Tb4ZnSi3 (Imm2), no spin by r2SCAN meta-GGA -> volume 22 A^3/atom